Computed values

Sc8Ni2Ru (C2/m)
functional: r2SCAN
mean Bader basin volume (Sc): 13.7 Å³
mean Bader basin volume (Ni): 32.6 Å³
mean Bader basin volume (Ru): 41.3 Å³

SrCo(CO3)2 (P-1)
functional: HSE06
sizes of the largest moments within atomic spheres (Co): 2.66 μB

Pd8AuP2 (palladium gold phosphide) (C2/m, no. 12)
functional: r2SCAN
states at Fermi level with spin-orbit coupling: 0.44 per eV per atom

Ho2CoGe2 (holmium cobalt germanide) (C2/m, no. 12)
functional: r2SCAN
mean Bader charge (Ho): 1.48 e
mean Bader charge (Co): -0.51 e
mean Bader charge (Ge): -1.22 e

Mg8SnBi2 intermetallic (C2/m, no. 12)
functional: r2SCAN
states at the Fermi level per eV per atom of its element (Sn 5s): 0.053
states at the Fermi level per eV per atom of its element (Sn 5p): 0.43
states at the Fermi level per eV per atom of its element (Bi 6s): 0.017
states at the Fermi level per eV per atom of its element (Bi 6p): 0.28

Sr2Pd4ZnAs3 (strontium palladium zinc arsenide) (P-4m2, no. 115)
functional: r2SCAN
mean Bader charge (Sr): 1.42 e
mean Bader charge (Pd): -0.47 e
mean Bader charge (Zn): 0.32 e
mean Bader charge (As): -0.42 e

SrYBi intermetallic (I4/mmm, no. 139)
functional: r2SCAN+rVV10
log moment slope with log volume: -0.33
hydrostatic bulk modulus: 38.8 GPa

Ta4Nb2Mo intermetallic (P-1, no. 2)
functional: r2SCAN
elastic constant (C24): -0.4 GPa
elastic constant (C25): 8.3 GPa
elastic constant (C26): 4.1 GPa
elastic constant (C34): 2.6 GPa
elastic constant (C35): -9.9 GPa
elastic constant (C36): -6.2 GPa

FrAgNpSe3 (francium silver neptunium selenide) (Cmcm, no. 63)
functional: r2SCAN+rVV10
hole mass (along a): 1.1 m_e
hole mass (along c): 3.2 m_e
hole mass (along b): 27 m_e

Ba3Al2As4 (barium aluminum arsenide) (Pnma, no. 62)
functional: r2SCAN + SOC
valence spin splitting: 0.00 meV
valence spin splitting coefficient α: 0.00 eV Å
conduction spin splitting: 0.00 meV
conduction spin splitting coefficient α: 0.00 eV Å

C11H17NO6 (P21, no. 4)
functional: r2SCAN+rVV10
distance to the next valence band: 0.00 eV

La2NiBi4 (P-4m2)
functional: r2SCAN+rVV10
states at the Fermi level: 0.51 per eV per atom